Computed values

* bare, unpassivated (-111) surface of the monoclinic polymorph of HfO$_2$, B atom (in B2H6; bonded to 4 H, and to Hf of the surface) of reacted B2H6 (rearranged), at a coverage of 0.76/nm²: PBEsol ΔSCF on r2SCAN+rVV10 geometries (remark: its lab check passed, but had no case like this; other products may be lower) binding energy E$_b$ of the boron 1s level with respect to the vacuum level of the surface without adsorbates (calibrated to one measured line) 193.79 eV
* bare Ru(0001), B atom (in BCl2; bonded to 2 Cl, and to 3 Ru of the surface) of reacted BCl3 (split into BCl2 (on Ru) and Cl (on Ru)), coverage 0.99 per nm²: RPBE ΔSCF on r2SCAN+rVV10 geometries (remark: its lab check passed, but had no case like this; other products may be lower) Fermi-referenced B 1s XPS binding energy calibrated to a single measured peak 190.36 eV
* SiO$_2$(101) (α-cristobalite, single SiOH: 4.9 nm⁻²), B atom (bonded to 3 Cl, and to O of the surface) of intact adsorbed BCl3, at a coverage of 0.61/nm²: PBEsol ΔSCF on r2SCAN+rVV10 geometries (remark: its lab check passed, but had no case like this) binding energy E$_b$ of the boron 1s level with respect to the vacuum level of the surface without adsorbates (calibrated to one measured line) 198.93 eV
* am-Al$_2$O$_3$ with a surface F concentration of 7.2 at./nm², B atom (bonded to 3 Cl, and to O of the surface) of intact adsorbed BCl3, at a coverage of 0.90/nm²: HSE06 ΔSCF on r2SCAN+rVV10 geometries (remark: its lab check passed, but had no case like this; one small patch, and a learned potential made the glass; the surface is metastable, as it has a lower form; partly dissociated, with a bond stretched by over 18%; at best metastable, as a reacted form is lower; a bond of the surface opens) binding energy E$_b$ of the boron 1s level with respect to the vacuum level of the surface without adsorbates (calibrated to one measured line) 199.44 eV